Relaxed structures from a DFT study of interstitial Ni at the As core of the Lomer edge dislocation in GaAs (F-43m)

They can include metastable forms and reference structures, such as a clean host or a free molecule. Learned potentials proposed many of the starting structures, and made any amorphous part.

The defect in the dipole's cell (As280Ga280Ni, charge +1, net moment 0.6 μB), relaxed in r2SCAN:
561
Lattice="19.9079 -20.1493 -2.0116 19.9108 20.1493 1.9971 0 0 16.0337" pbc="T T T"
Ga 28.512 -6.364 -0.073
Ga 19.951 -18.002 -0.008
As 22.045 -16.564 -0.011
As 18.076 -16.508 -0.008
Ga 24.436 -12.282 -0.014
Ga 20.446 -12.246 -0.011
Ga 16.549 -12.141 -0.006
Ga 12.633 -11.979 -0.002
As 26.515 -10.882 -0.017
As 18.535 -10.752 -0.008
As 22.459 -10.808 -0.013
As 10.618 -10.673 -0.001
As 14.64 -10.677 -0.005
Ga 8.628 -6.675 0.001
Ga 12.601 -6.675 -0.005
Ga 16.506 -6.564 -0.006
Ga 20.382 -6.474 -0.008
Ga 24.405 -6.461 -0.026
Ga 32.666 -6.465 -0.027
As 10.616 -5.364 -0.002
As 6.723 -5.226 0
As 14.509 -5.224 -0.005
As 18.362 -5.035 -0.008
As 22.33 -5.019 -0.013
As 34.718 -4.985 -0.01
As 26.365 -4.89 -0.042
Ga 9.389 -1.242 -0.004
Ga 11.822 -1.242 -0.002
Ga 5.548 -0.824 -0.002
Ga 15.665 -0.821 -0.005
Ga 1.54 -0.743 -0.001
Ga 19.672 -0.737 -0.004
Ga 23.69 -0.677 0.003
Ga 37.329 -0.699 -0.011
Ga 27.727 -0.587 0.028
Ga 33.244 -0.613 0.009
As 30.659 -4.884 0.108
As 19.556 -19.402 1.996
Ga 18.296 -15.092 1.996
Ga 22.261 -15.14 1.993
As 20.332 -13.669 1.993
As 24.349 -13.736 1.99
As 16.477 -13.518 1.998
Ga 18.537 -9.36 1.996
Ga 22.465 -9.358 1.989
Ga 26.512 -9.379 1.98
Ga 30.52 -9.39 1.976
Ga 10.617 -9.332 2.003
Ga 14.632 -9.333 1.999
As 8.608 -8.016 2.005
As 12.627 -8.016 2
As 16.582 -7.932 1.998
As 20.476 -7.898 1.995
As 24.475 -7.916 1.985
As 28.511 -7.838 1.961
Ga 10.607 -4.033 2.001
Ga 6.836 -3.865 2.005
Ga 14.384 -3.863 1.998
Ga 18.161 -3.625 1.996
Ga 22.132 -3.591 1.994
Ga 26.22 -3.491 1.999
Ga 34.842 -3.524 1.997
Ga 30.558 -3.317 2.037
As 8.784 -2.517 2
As 12.436 -2.516 2.003
As 5.115 -2.215 2.002
As 16.109 -2.212 1.998
As 20.046 -2.144 1.996
As 24.048 -2.1 2
As 36.998 -2.118 1.992
As 28.223 -2.006 2.005
As 32.856 -2.007 2.014
Ga 8.181 1.908 1.999
Ga 13.035 1.907 2.001
Ga 4.054 2.098 2.001
Ga 17.166 2.098 2
Ga 21.177 2.153 2.004
Ga 25.106 2.227 2.021
Ga 35.927 2.211 1.993
Ga 28.789 2.681 1.999
Ga 32.255 2.677 1.996
As 10.611 3.105 1.998
As 6.24 3.466 1.997
As 14.982 3.462 2.001
As 19.086 3.585 2.003
As 23.052 3.65 2.01
As 26.767 3.936 2.005
As 34.278 3.931 1.994
As 30.524 4.278 1.999
Ga 8.601 7.718 1.995
Ga 12.634 7.714 1.997
Ga 16.71 7.857 2
Ga 20.7 7.895 2.002
Ga 24.596 8.006 2.002
Ga 28.512 8.17 1.999
As 10.619 9.24 1.994
As 14.634 9.256 1.999
As 18.688 9.329 2.002
As 22.609 9.392 2.001
As 26.506 9.471 2
Ga 24.64 13.582 2
Ga 16.784 13.669 2.001
Ga 20.778 13.666 2
As 18.833 15.119 1.999
As 22.786 15.109 1.998
Ga 19.953 -18.001 4
As 22.046 -16.563 3.997
As 18.079 -16.506 4.001
Ga 24.438 -12.278 3.991
Ga 20.447 -12.245 3.997
Ga 16.549 -12.142 4.003
Ga 12.633 -11.98 4.009
As 26.517 -10.875 3.986
As 18.535 -10.753 4.001
As 22.46 -10.807 3.993
As 10.618 -10.673 4.009
As 14.64 -10.678 4.004
Ga 8.627 -6.675 4.009
Ga 12.6 -6.674 4.003
Ga 16.504 -6.563 4.002
Ga 20.374 -6.475 3.999
Ga 24.384 -6.461 3.994
Ga 28.471 -6.36 3.985
Ga 32.586 -6.373 3.994
As 10.616 -5.364 4.006
As 6.722 -5.226 4.008
As 14.507 -5.224 4.003
As 18.36 -5.036 4
As 22.321 -5.023 3.998
As 26.356 -4.963 3.992
As 34.7 -4.978 3.999
As 30.531 -4.843 4.013
Ga 9.392 -1.241 4.004
Ga 11.826 -1.243 4.006
Ga 5.548 -0.824 4.006
Ga 15.674 -0.823 4.002
Ga 1.54 -0.743 4.008
Ga 19.691 -0.741 4.002
Ga 23.724 -0.688 4.006
Ga 37.328 -0.697 3.997
Ga 27.82 -0.617 4.014
Ga 33.253 -0.605 4.012
As 7.745 0.526 4.003
As 13.479 0.523 4.005
As 3.675 0.695 4.006
As 17.552 0.694 4.003
As 21.581 0.751 4.004
As 25.619 0.826 4.013
As 35.441 0.827 4.001
As 29.282 1.348 4.007
As 31.77 1.346 4.005
Ga 10.613 4.633 4.002
Ga 6.404 4.91 4.002
Ga 14.823 4.906 4.005
Ga 18.878 5.005 4.007
Ga 22.844 5.059 4.014
Ga 26.681 5.307 4.008
Ga 34.374 5.305 3.998
Ga 30.528 5.576 4.004
As 8.581 6.213 4
As 12.648 6.211 4.002
As 16.791 6.404 4.006
As 20.808 6.476 4.009
As 24.666 6.631 4.007
As 28.519 6.838 4.005
As 32.537 6.838 4
Ga 14.655 10.737 4.01
Ga 18.69 10.774 4.006
Ga 22.61 10.784 4.006
Ga 26.513 10.815 4.005
As 16.684 12.211 4.006
As 20.671 12.244 4.005
As 24.562 12.214 4.004
As 12.65 12.252 4.015
Ga 22.978 16.521 4.002
Ga 19.016 16.55 4.003
As 21.094 18.001 4.001
As 19.556 -19.402 6.004
Ga 18.297 -15.091 6.005
Ga 22.262 -15.138 6
As 20.333 -13.668 6.001
As 24.35 -13.733 5.996
As 16.477 -13.518 6.008
Ga 18.536 -9.36 6.005
Ga 22.46 -9.364 5.999
Ga 26.504 -9.389 5.993
Ga 30.523 -9.399 5.991
Ga 10.617 -9.33 6.012
Ga 14.632 -9.332 6.007
As 8.608 -8.016 6.014
As 12.627 -8.015 6.008
As 16.582 -7.931 6.006
As 20.475 -7.898 6.003
As 24.467 -7.925 5.996
As 28.513 -7.868 5.988
Ga 10.608 -4.033 6.009
Ga 6.836 -3.865 6.013
Ga 14.386 -3.863 6.007
Ga 18.163 -3.625 6.005
Ga 22.135 -3.593 6.004
Ga 26.224 -3.515 6.003
Ga 34.834 -3.519 6.002
Ga 30.53 -3.359 6.016
As 8.785 -2.516 6.007
As 12.437 -2.517 6.012
As 5.114 -2.215 6.01
As 16.111 -2.213 6.007
As 20.05 -2.146 6.005
As 24.059 -2.112 6.006
As 36.995 -2.117 5.999
As 28.226 -2.02 6.018
As 32.835 -2.02 6.006
Ga 8.182 1.908 6.007
Ga 13.039 1.906 6.008
Ga 4.055 2.098 6.009
Ga 17.173 2.096 6.007
Ga 21.189 2.147 6.009
Ga 25.13 2.206 6.018
Ga 35.931 2.214 6.003
Ga 28.794 2.682 6.012
Ga 32.26 2.683 6.008
As 10.612 3.104 6.006
As 6.241 3.466 6.005
As 14.986 3.46 6.008
As 19.095 3.58 6.009
As 23.068 3.638 6.014
As 26.772 3.934 6.012
As 34.284 3.934 6.005
As 30.527 4.28 6.011
Ga 8.6 7.722 6.002
Ga 12.628 7.72 6.002
Ga 16.71 7.856 6.01
Ga 20.699 7.896 6.013
Ga 24.597 8.006 6.011
Ga 28.513 8.17 6.01
As 10.613 9.251 5.995
As 14.634 9.253 6.011
As 18.687 9.33 6.011
As 22.61 9.392 6.01
As 26.507 9.471 6.01
Ga 24.638 13.582 6.008
Ga 16.768 13.674 6.008
Ga 20.771 13.668 6.008
As 18.824 15.119 6.007
As 22.782 15.109 6.006
Ga 19.952 -18.001 8.007
As 22.045 -16.563 8.004
As 18.077 -16.507 8.008
Ga 24.436 -12.281 8.002
Ga 20.445 -12.247 8.006
Ga 16.549 -12.141 8.012
Ga 12.633 -11.978 8.016
As 26.514 -10.879 7.999
As 18.534 -10.753 8.009
As 22.457 -10.81 8.003
As 10.618 -10.672 8.017
As 14.64 -10.677 8.012
Ga 8.627 -6.674 8.017
Ga 12.6 -6.674 8.012
Ga 16.504 -6.563 8.01
Ga 20.374 -6.475 8.008
Ga 24.381 -6.467 8.002
Ga 28.47 -6.377 8
Ga 32.589 -6.384 7.996
As 10.615 -5.363 8.014
As 6.722 -5.225 8.016
As 14.507 -5.223 8.012
As 18.36 -5.036 8.009
As 22.321 -5.024 8.008
As 26.358 -4.974 8.003
As 34.699 -4.98 8.003
As 30.533 -4.86 8.006
Ga 9.392 -1.241 8.012
Ga 11.826 -1.243 8.014
Ga 5.548 -0.824 8.014
Ga 15.675 -0.823 8.01
Ga 1.54 -0.743 8.015
Ga 19.692 -0.741 8.01
Ga 23.73 -0.697 8.012
Ga 37.327 -0.697 8.002
Ga 27.824 -0.625 8.027
Ga 33.242 -0.616 8.005
As 7.744 0.526 8.01
As 13.479 0.523 8.013
As 3.675 0.695 8.013
As 17.553 0.693 8.011
As 21.586 0.748 8.012
As 25.625 0.818 8.022
As 35.436 0.822 8.004
As 29.284 1.342 8.016
As 31.772 1.344 8.013
Ga 10.613 4.633 8.008
Ga 6.404 4.911 8.009
Ga 14.822 4.906 8.01
Ga 18.88 5.003 8.011
Ga 22.85 5.052 8.016
Ga 26.682 5.303 8.017
Ga 34.374 5.305 8.01
Ga 30.527 5.573 8.018
As 8.581 6.215 8.006
As 12.645 6.212 8.006
As 16.793 6.4 8.011
As 20.812 6.471 8.015
As 24.668 6.629 8.015
As 28.519 6.837 8.015
As 32.535 6.836 8.011
Ga 14.644 10.751 8.008
Ga 18.686 10.776 8.013
Ga 22.608 10.785 8.014
Ga 26.512 10.816 8.013
As 16.679 12.215 8.012
As 20.669 12.245 8.012
As 24.561 12.214 8.012
As 12.633 12.27 8.003
Ga 22.977 16.521 8.01
Ga 19.012 16.551 8.011
As 21.092 18.001 8.009
As 19.557 -19.402 10.012
Ga 18.295 -15.093 10.013
Ga 22.259 -15.141 10.009
As 20.331 -13.67 10.011
As 24.347 -13.738 10.004
As 16.476 -13.518 10.017
Ga 18.536 -9.36 10.013
Ga 22.46 -9.366 10.008
Ga 26.507 -9.388 10.004
Ga 30.523 -9.402 10
Ga 10.616 -9.331 10.02
Ga 14.632 -9.332 10.015
As 8.607 -8.016 10.022
As 12.627 -8.015 10.017
As 16.582 -7.932 10.014
As 20.474 -7.899 10.011
As 24.466 -7.927 10.005
As 28.515 -7.863 10.012
Ga 10.607 -4.033 10.018
Ga 6.836 -3.865 10.021
Ga 14.384 -3.863 10.015
Ga 18.16 -3.625 10.014
Ga 22.131 -3.593 10.013
Ga 26.219 -3.525 10.011
Ga 34.843 -3.526 10.007
Ga 30.556 -3.37 10.007
As 8.784 -2.516 10.015
As 12.435 -2.516 10.021
As 5.114 -2.215 10.019
As 16.109 -2.212 10.016
As 20.046 -2.145 10.014
As 24.056 -2.111 10.016
As 36.998 -2.118 10.006
As 28.234 -2.043 10.024
As 32.844 -2.026 10.006
Ga 8.181 1.908 10.014
Ga 13.036 1.906 10.015
Ga 4.054 2.098 10.017
Ga 17.168 2.097 10.013
Ga 21.181 2.152 10.011
Ga 25.126 2.204 10.027
Ga 35.929 2.21 10.007
Ga 28.79 2.668 10.027
Ga 32.258 2.676 10.021
As 10.611 3.104 10.012
As 6.24 3.466 10.012
As 14.983 3.461 10.014
As 19.089 3.583 10.015
As 23.065 3.637 10.019
As 26.771 3.929 10.021
As 34.28 3.931 10.014
As 30.521 4.27 10.022
Ga 8.6 7.72 10.01
Ga 12.63 7.716 10.011
Ga 16.71 7.855 10.012
Ga 20.7 7.895 10.017
Ga 24.596 8.006 10.018
Ga 28.512 8.171 10.017
As 10.615 9.244 10.007
As 14.634 9.252 10.006
As 18.687 9.328 10.016
As 22.609 9.392 10.017
As 26.505 9.471 10.017
Ga 24.638 13.583 10.016
Ga 16.767 13.675 10.015
Ga 20.771 13.668 10.016
As 18.824 15.119 10.015
As 22.782 15.109 10.015
Ga 19.95 -18.002 12.017
As 22.044 -16.564 12.014
As 18.074 -16.509 12.017
Ga 24.434 -12.285 12.009
Ga 20.445 -12.247 12.015
Ga 16.549 -12.141 12.02
Ga 12.633 -11.978 12.023
As 26.513 -10.889 12.002
As 18.535 -10.752 12.018
As 22.458 -10.81 12.013
As 10.617 -10.672 12.025
As 14.64 -10.677 12.02
Ga 8.627 -6.675 12.026
Ga 12.599 -6.674 12.02
Ga 16.502 -6.564 12.018
Ga 20.372 -6.476 12.014
Ga 24.384 -6.462 12.006
Ga 28.485 -6.358 12.028
Ga 32.62 -6.412 11.973
As 10.615 -5.363 12.023
As 6.723 -5.225 12.025
As 14.506 -5.224 12.02
As 18.356 -5.035 12.018
As 22.315 -5.023 12.017
As 26.349 -4.958 12.026
As 34.715 -4.987 12.007
As 30.595 -4.894 11.981
Ga 9.389 -1.241 12.021
Ga 11.822 -1.242 12.023
Ga 5.548 -0.823 12.022
Ga 15.666 -0.821 12.018
Ga 1.541 -0.743 12.023
Ga 19.675 -0.737 12.015
Ga 23.697 -0.676 12.008
Ga 27.808 -0.655 12.028
Ga 37.33 -0.698 12.009
Ga 33.248 -0.616 12
As 7.744 0.527 12.019
As 13.473 0.525 12.021
As 3.675 0.695 12.022
As 17.542 0.697 12.018
As 21.563 0.759 12.014
As 25.612 0.816 12.03
As 35.438 0.821 12.011
As 29.272 1.321 12.033
As 31.764 1.333 12.024
Ga 10.613 4.631 12.016
Ga 6.403 4.909 12.017
Ga 14.823 4.904 12.018
Ga 18.878 5.005 12.019
Ga 22.846 5.054 12.021
Ga 26.681 5.304 12.022
Ga 34.373 5.304 12.017
Ga 30.527 5.575 12.022
As 8.58 6.211 12.013
As 12.648 6.208 12.014
As 16.791 6.403 12.018
As 20.809 6.473 12.022
As 24.666 6.629 12.022
As 28.518 6.837 12.021
As 32.536 6.837 12.017
Ga 14.654 10.736 12.008
Ga 18.689 10.774 12.02
Ga 22.609 10.784 12.021
Ga 26.512 10.816 12.021
As 12.649 12.245 11.995
As 16.683 12.21 12.017
As 20.671 12.244 12.02
As 24.561 12.214 12.02
Ga 22.978 16.521 12.019
Ga 19.015 16.55 12.019
As 21.093 18.001 12.017
As 19.556 -19.403 14.021
Ga 18.295 -15.093 14.021
Ga 22.26 -15.14 14.018
As 20.331 -13.67 14.019
As 24.348 -13.737 14.015
As 16.476 -13.518 14.024
Ga 18.538 -9.359 14.022
Ga 22.463 -9.362 14.018
Ga 26.505 -9.403 14.006
Ga 10.617 -9.331 14.028
Ga 14.633 -9.332 14.024
As 8.608 -8.016 14.03
As 12.628 -8.015 14.025
As 16.583 -7.931 14.023
As 20.477 -7.897 14.021
As 24.477 -7.926 14.008
As 28.52 -7.897 13.996
Ga 10.602 -4.033 14.026
Ga 6.835 -3.865 14.03
Ga 14.375 -3.865 14.024
Ga 18.137 -3.625 14.021
Ga 22.076 -3.591 14.018
Ga 30.808 -3.493 14.02
Ga 34.877 -3.537 14.014
Ga 26.088 -3.447 13.989
As 8.781 -2.515 14.024
As 12.429 -2.517 14.029
As 5.115 -2.214 14.027
As 16.094 -2.21 14.024
As 20.01 -2.139 14.022
As 23.953 -2.079 14.018
As 37.012 -2.119 14.016
As 32.901 -2.019 14.019
Ga 8.18 1.908 14.024
Ga 13.034 1.907 14.025
Ga 4.053 2.098 14.026
Ga 17.165 2.098 14.023
Ga 21.177 2.153 14.023
Ga 25.115 2.215 14.026
Ga 35.925 2.209 14.017
Ga 28.787 2.675 14.03
Ga 32.254 2.674 14.026
As 10.61 3.105 14.022
As 6.239 3.466 14.022
As 14.981 3.462 14.025
As 19.085 3.584 14.025
As 23.057 3.643 14.027
As 26.767 3.933 14.027
As 34.277 3.929 14.021
As 30.521 4.272 14.024
Ga 8.6 7.713 14.017
Ga 12.634 7.71 14.017
Ga 16.711 7.855 14.022
Ga 20.7 7.895 14.026
Ga 24.596 8.006 14.026
Ga 28.512 8.17 14.025
As 10.62 9.232 14.01
As 14.636 9.251 14.016
As 18.688 9.329 14.025
As 22.609 9.392 14.025
As 26.505 9.471 14.025
Ga 24.639 13.582 14.024
Ga 16.779 13.669 14.021
Ga 20.776 13.667 14.024
As 18.831 15.118 14.023
As 22.785 15.109 14.023
As 28.064 -1.994 14.095
Ni 28.795 -4.018 15.062
As 7.743 0.527 16.028
As 13.472 0.526 16.031
As 3.675 0.695 16.031
As 17.54 0.697 16.029
As 21.558 0.759 16.032
As 35.436 0.821 16.022
As 29.263 1.336 16.032
As 31.756 1.334 16.028
Ga 10.613 4.632 16.027
Ga 6.403 4.909 16.027
Ga 14.822 4.905 16.029
Ga 18.877 5.005 16.03
Ga 22.845 5.056 16.032
Ga 26.679 5.304 16.032
Ga 34.373 5.304 16.024
Ga 30.526 5.574 16.027
As 8.581 6.212 16.025
As 12.648 6.21 16.026
As 16.79 6.404 16.029
As 20.808 6.474 16.031
As 24.665 6.631 16.031
As 28.517 6.836 16.029
As 32.535 6.836 16.024
Ga 10.621 10.726 16.014
Ga 14.657 10.735 16.022
Ga 18.69 10.773 16.029
Ga 22.61 10.784 16.03
Ga 26.512 10.816 16.03
As 12.645 12.244 15.996
As 16.685 12.211 16.028
As 20.672 12.244 16.029
As 24.562 12.214 16.029
Ga 19.026 16.548 16.027
Ga 22.981 16.521 16.027
As 21.098 18.002 16.025
As 25.571 0.854 16.052
